First-principles data

compound	space group	system	functional	remark	result
(11-20)-oriented Fe<sub>3</sub>Sb<sub>2</sub>Ti<sub>2</sub> surface	No. 160	10.4 Å thick film	hybrid DFT (HSE06)	-	calculated VBM–CBM gap 0.6 eV
(010)-oriented La<sub>2</sub>O<sub>6</sub>RhZn surface	No. 14	11.3 Å thick film	hybrid DFT (HSE06)	doubtful: this k-mesh is coarse for a metal	E<sub>vac</sub> − E<sub>CBM</sub> 4.7 eV
(11-20)-oriented Na<sub>2</sub>O<sub>2</sub>Sr surface	No. 164	7.5 Å thick film	TM	-	E<sub>vac</sub> − E<sub>CBM</sub> 1.9 eV
Rh8Pt	I4/mmm	(110) surface, 11.4 Å film	HSE12s	-	average DOS within approximately ±0.2 eV of the Fermi level 0.929 states/eV per atom
(100)-oriented Co<sub>3</sub>FeSc<sub>4</sub> surface	No. 139	6.5 Å thick film	r2SCAN+rVV10	-	calculated VBM–CBM gap 0.0 eV
Sr5CaO6	C2/m	S substituting for O (site 2 of 2), 1 in 24	hybrid DFT (HSE06)	-	a 6.297 angstrom; unit-cell parameter b 10.90 angstrom; c lattice constant 6.294 angstrom; ⟨d<sub>NN</sub>⟩ (dopant site, 6-fold coordination) 2.755 angstrom; ΔV<sub>atom</sub>/V<sub>atom</sub> 2.493 %
TiPtSe3Te	P3m1	neutral H interstitial, 24-atom cell	vdW-DF	-	average DOS within approximately ±0.4 eV of the Fermi level 0.503 states/eV per atom
ScF3	R-3c	neutral H interstitial, 32-atom cell	DFT (r2SCAN)	-	net spin magnetization integrated over the cell 1 μ_B; largest on-site spin moment 0.383 μ_B
Ca<sub>5</sub>Ni<sub>2</sub>S<sub>12</sub>Sr<sub>3</sub>	No. 155	-	DFT (r2SCAN)	-	average volume per atom 22 A^3/atom
BeNaP	No. 187	-	r2SCAN+D3(BJ)	-	calculated widest DOS gap near the Fermi level E<sub>F</sub> 1.050 eV; calculated HOMO-LUMO energy gap ΔE<sub>HL</sub> 1.050 eV
Sc3Ir2Cu	P4/mmm	(110) surface, 8.9 Å film	DFT-LDA	-	average DOS within approximately ±0.2 eV of the Fermi level 0.667 states/eV per atom
(001)-oriented C<sub>3</sub>MoTi<sub>2</sub> surface	No. 62	4.6 Å thick film	hybrid DFT (HSE06)	doubtful	average DOS within approximately ±0.2 eV of the Fermi level 0.305 states/eV per atom
Au<sub>3</sub>Pd<sub>4</sub>Sn<sub>2</sub>	No. 12	-	optPBE-vdW	-	average DOS within approximately ±0.2 eV of the Fermi level 0.322 states/eV per atom
Ga5AlSb6	Pm	neutral Sb vacancy (site 6 of 6), 24-atom cell, from the pure elements	SevenNet-0 (machine-learned potential)	-	formation energy 2.1 eV
Ta2Nb2C3	-	(11-20) film, about 8 Å thick (on the ordered crystal's own axes), with W for the outermost Ta	DFT (r2SCAN)	-	WF 4.0 eV
ScHfIr2	P4/mmm	Ag substituting for Ir, 1 in 16	r2SCAN+rVV10	-	ΔE<sub>sub</sub> 1.8 eV
(010)-oriented potassium dititanate surface	No. 12	7.5 Å thick film	DFT (PBEsol)	-	surface energy γ 0.6 J m-2
BaCuLa<sub>2</sub>	No. 164	-	hybrid DFT (HSE06)	-	average volume per atom 40 A^3/atom
CoCuNiO<sub>4</sub>	No. 74	N<sub>O</sub> center (next to 1 Co, 1 Cu and 2 Ni), substituted fraction x = 1/16	DFT (r2SCAN)	doubtful: the cells may be in different spin or electronic states, so their differences needn't come from the stated change	largest on-site spin moment 0.693 μ_B
ScIr2Ga4	R-3m	-	vdW-DF-cx	doubtful: it includes the strain energy of another functional's geometry	ΔH<sub>f</sub> -0.6 eV/atom
(100)-oriented AlCuNi<sub>2</sub> surface	No. 139	9.3 Å thick film	r2SCAN+rVV10	-	average DOS within approximately ±0.2 eV of the Fermi level 0.426 states/eV per atom
As<sub>3</sub>Cs<sub>2</sub>	No. 69	Pb<sub>As</sub> center (site 2 of 2), substituted fraction x = 1/18	PBEsol+D3(BJ)	doubtful: the moment doesn't fit the electron count, so bands are partly filled on this k-mesh	net spin magnetization integrated over the cell 0.654 μ_B; largest on-site spin moment 0.150 μ_B
Al<sub>2</sub>CaO<sub>6</sub>Si	No. 9	Cd<sub>Al</sub> center (4-fold site), substituted fraction x = 1/8	r2SCAN0	-	calculated widest DOS gap near the Fermi level E<sub>F</sub> 3.479 eV; calculated HOMO-LUMO energy gap ΔE<sub>HL</sub> 3.128 eV; net spin magnetization integrated over the cell 1 μ_B; largest on-site spin moment 0.756 μ_B
scheelite-type zirconium orthogermanate	-	Co<sub>Zr</sub> center, 25% Co doping	LDA+U	-	net spin magnetization integrated over the cell 5 μ_B; largest on-site spin moment 3.143 μ_B
Al<sub>2</sub>GaInN<sub>4</sub>	No. 121	neutral Vac<sub>In</sub> center, 40-atom supercell, referenced to the pure elements	DFT (r2SCAN)	-	formation energy 5.9 eV
H<sub>2</sub>Ra<sub>2</sub>Te	No. 139	-	hybrid DFT (HSE06)	-	average volume per atom 29 A^3/atom
(001)-oriented Ca<sub>3</sub>CrN<sub>3</sub> surface	No. 63	5.0 Å thick film	hybrid DFT (HSE06)	-	magnetic moment per atom 0.1 Bohr magnetons per atom
YbFe4Ge2	P42/mnm	-	DFT (PBEsol)	-	ΔH<sub>f</sub> -0.3 eV/atom
C<sub>6</sub>Hf<sub>2</sub>Nb<sub>3</sub>Ta	No. 164	neutral Vac<sub>Nb</sub> center (site 2 of 2), 48-atom supercell, referenced to the pure elements	hybrid DFT (HSE06)	doubtful: it includes the strain energy of another functional's geometry	formation energy 5.5 eV
(110)-oriented MgPdRhSc surface	No. 216	6.7 Å thick film	DFT (r2SCAN)	-	WF 4.0 eV
ZrNbO4	I41md	(110) surface, 4.8 Å film	DFT (PBEsol)	-	surface energy γ 1.1 J m-2
(100)-oriented Al<sub>2</sub>Pt<sub>5</sub>Y surface	No. 139	10.2 Å thick film	hybrid DFT (HSE06)	doubtful: it includes the strain energy of another functional's geometry	surface energy γ 1.8 J m-2